GeSi5 (I-4m2) (at 2 GPa) was studied in SCAN0, where its calculated band-gap energy equals 1.84 eV.